DFT results

Crystal & System & Method & Remark & Result \\
\hline
Ir in place of one Cu atom 4.1 Å below the Cu(111) surface & - & BEEF-vdW on rescaled rev-vdW-DF2 geometries & the same calculation in rev-vdW-DF2 missed its lab check on pure metals & formation energy of substitutional Ir on the Cu site (referenced to the elemental solids) 0.19 eV \\
B-substituted C54-TiSi$_2$(131) (one Ti site, 0.6 Å below the Si/Ti-terminated surface) & indexed with a < b < c, B off-site after relaxation & BEEF-vdW on rescaled rev-vdW-DF2 geometries & the same calculation in rev-vdW-DF2 missed its lab check on pure metals; metastable, as a structure with a displaced host atom lies over 1 eV lower & substitutional impurity formation energy (μ_B set by gaseous BH$_3$ minus 3/2 H$_2$, μ_Ti by bulk solid Ti) 2.78 eV \\
Li on Ta's site in amorphous Ta36Si14N50 & mean over sites & r²SCAN & not checked against measurements; a learned potential made the glass; only 1 site gave a value & E$_f$ of the substitutional defect relative to bulk Li and bulk Ta -0.47 eV \\
N in place of one Ni atom 0.7 Å below the Si-terminated NiSi2(111) surface & N relaxes off the site & RPBE on rescaled rev-vdW-DF2 geometries & the same calculation in rev-vdW-DF2 missed its lab check on pure metals & E$_{sub}$ (N from NH$_3$(g) − 3/2 H$_2$(g), Ni to FM bulk Ni) 2.95 eV \\
Re_W substitutional defect in amorphous W$_2$N & arithmetic mean over sites & RPBE on r2SCAN geometries & not checked against measurements; a learned potential made the glass & E$_f$ of the substitutional defect relative to bulk Re and bulk W 0.03 eV \\
single Ti_Al defect in the first atomic layer of NiAl(110) (Al/Ni termination) & - & RPBE on rescaled rev-vdW-DF2 geometries & the same calculation in rev-vdW-DF2 missed its lab check on pure metals & formation energy of substitutional Ti on the Al site (referenced to the elemental solids) 0.49 eV; E$_{segr}$ from a like site at 4.2 Å depth to this site (negative if exothermic) 0.07 eV \\
As substituting for one Ir atom at a depth of 2.3 Å in Al/Ir-terminated IrAl(110) & - & BEEF-vdW on rescaled rev-vdW-DF2 geometries & the same calculation in rev-vdW-DF2 missed its lab check on pure metals & substitutional impurity formation energy (μ_As set by gaseous AsH$_3$ minus 3/2 H$_2$, μ_Ir by bulk solid Ir) 2.13 eV; E$_{segr}$ from a like site at 4.4 Å depth to this site (negative if exothermic) -0.76 eV \\
substitutional W at a site 1.4 Å below the Mo(100) surface & - & BEEF-vdW on rescaled rev-vdW-DF2 geometries & the same calculation in rev-vdW-DF2 missed its lab check on pure metals & formation energy of substitutional W on the Mo site (referenced to the elemental solids) 0.04 eV; E$_{segr}$ from a like site at 4.6 Å depth to this site (negative if exothermic) 0.02 eV \\
single Ga-for-Si substitution in the terminating Si plane of NbSi$_2$(10-12) & - & BEEF-vdW on rescaled rev-vdW-DF2 geometries & the same calculation in rev-vdW-DF2 missed its lab check on pure metals & substitutional impurity formation energy (μ_Ga set by gaseous GaH$_3$ minus 3/2 H$_2$, μ_Si by bulk solid Si) -1.05 eV; E$_{segr}$ from a like site at 4.1 Å depth to this site (negative if exothermic) -0.32 eV \\
Br_Zr defect 4.6 Å beneath the Si-terminated (021) surface of ZrSi$_2$ & axes c < a < b, Br relaxes off the site & BEEF-vdW on rescaled rev-vdW-DF2 geometries & the same calculation in rev-vdW-DF2 missed its lab check on pure metals; a host atom moved far off its site & reaction energy for substituting Br for Zr, consuming HBr(g) and yielding ½ H$_2$(g) and Zr(s) 5.65 eV \\
Ag in place of one Rh atom 1.8 Å below the Rh(100) surface & - & rev-vdW-DF2 & this method missed its lab check on pure metals & formation energy of substitutional Ag on the Rh site (referenced to the elemental solids) 1.21 eV; E$_{segr}$ from a like site at 3.7 Å depth to this site (negative if exothermic) 0.13 eV \\
W in place of one Si atom 2.7 Å below the Si-terminated hexagonal MoSi2(10-11) surface & - & r2SCAN+rVV10 on rescaled rev-vdW-DF2 geometries & the same calculation in rev-vdW-DF2 missed its lab check on pure metals & formation energy of substitutional W on the Si site (referenced to the elemental solids) 2.12 eV; E$_{segr}$ from a like site at 4.5 Å depth to this site (negative if exothermic) -0.53 eV \\
I in place of one Ir atom 3.8 Å below the Ir(100) surface & - & rev-vdW-DF2 & this method missed its lab check on pure metals; the real surface reconstructs, unlike this one & reaction energy for substituting I for Ir, consuming HI(g) and yielding ½ H$_2$(g) and Ir(s) 4.36 eV \\
Cu on Ta's site in amorphous Ru50Ta50 & mean over sites & RPBE on r2SCAN geometries & not checked against measurements; a learned potential made the glass; only 2 sites gave a value & E$_f$ of the substitutional defect relative to bulk Cu and bulk Ta 0.89 eV \\
substitutional N at a site 2.2 Å below the Ti(0001) surface & relaxed N position: off-site & rev-vdW-DF2 & this method missed its lab check on pure metals; magnetic, but relaxed without spin; metastable, as a structure with a displaced host atom lies over 1 eV lower & substitutional impurity formation energy (μ_N set by gaseous NH$_3$ minus 3/2 H$_2$, μ_Ti by bulk solid Ti) -0.68 eV; E$_{segr}$ from a like site at 4.5 Å depth to this site (negative if exothermic) -0.06 eV \\
Ir_Al defect 2.5 Å beneath the Al/Sc-terminated (111) surface of Al$_3$Sc & - & r2SCAN+rVV10 on rescaled rev-vdW-DF2 geometries & the same calculation in rev-vdW-DF2 missed its lab check on pure metals & formation energy of substitutional Ir on the Al site (referenced to the elemental solids) -0.94 eV; E$_{segr}$ from a like site at 4.9 Å depth to this site (negative if exothermic) 0.11 eV \\
Ti in place of one Si atom 4.9 Å below the Ni/Si-terminated NiSi(111) surface & axes b < a < c & r2SCAN+rVV10 on rescaled rev-vdW-DF2 geometries & the same calculation in rev-vdW-DF2 missed its lab check on pure metals & formation energy of substitutional Ti on the Si site (referenced to the elemental solids) 0.51 eV \\
N substituting for one Ti atom at a depth of 5.1 Å in Si/Ti-terminated TiSi(210) & axes b < c < a, N relaxes off the site & RPBE on rescaled rev-vdW-DF2 geometries & the same calculation in rev-vdW-DF2 missed its lab check on pure metals & substitutional impurity formation energy (μ_N set by gaseous NH$_3$ minus 3/2 H$_2$, μ_Ti by bulk solid Ti) 4.23 eV \\
W_Ta substitutional defect in amorphous Ru$_{50}$Ta$_{50}$ & arithmetic mean over sites & PBEsol on r2SCAN geometries & not checked against measurements; a learned potential made the glass; only 2 sites gave a value & E$_f$ of the substitutional defect relative to bulk W and bulk Ta 0.67 eV \\
ferromagnetic Co(0001) slab with one B-for-Co substitution 4.0 Å below the surface & - & RPBE on rescaled rev-vdW-DF2 geometries & the same calculation in rev-vdW-DF2 missed its lab check on pure metals & E$_{sub}$ (B from BH$_3$(g) − 3/2 H$_2$(g), Co to FM bulk Co) 0.25 eV \\
single Mo_Al defect 5.3 Å beneath the Al-terminated Al$_3$Ta(110) surface & - & RPBE on rescaled rev-vdW-DF2 geometries & the same calculation in rev-vdW-DF2 missed its lab check on pure metals & formation energy of substitutional Mo on the Al site (referenced to the elemental solids) 1.50 eV \\
I in place of one Al atom 5.8 Å below the Al-terminated RuAl(100) surface & - & r2SCAN+rVV10 on rescaled rev-vdW-DF2 geometries & the same calculation in rev-vdW-DF2 missed its lab check on pure metals & reaction energy for substituting I for Al, consuming HI(g) and yielding ½ H$_2$(g) and Al(s) 3.24 eV \\
Br in place of one Ni atom 4.4 Å below the Ni-terminated δ-Ni2Si(100) surface & axes b < a < c & RPBE on rescaled rev-vdW-DF2 geometries & the same calculation in rev-vdW-DF2 missed its lab check on pure metals; the clean slab may be magnetic; metastable, as a structure with a displaced host atom lies over 1 eV lower & substitution energy with Br referenced to HBr(g) − ½ H$_2$(g) and Ni to ferromagnetic bulk Ni 5.73 eV \\
substitutional F on the Ta site 0.9 Å below the N-terminated ε-TaN(10-11) surface & relaxed F position: off-site & RPBE on rescaled rev-vdW-DF2 geometries & the same calculation in rev-vdW-DF2 missed its lab check on pure metals; metastable, as the impurity lies over 1 eV lower away from the site & reaction energy for substituting F for Ta, consuming HF(g) and yielding ½ H$_2$(g) and Ta(s) 1.47 eV; E$_{segr}$ from a like site at 3.3 Å depth to this site (negative if exothermic) -2.90 eV \\